Ni2AsBi (P-6m2), (11-20) surface, 3.8 Å film
functional: DFT (PBEsol)
surface energy: 0.63 J/m²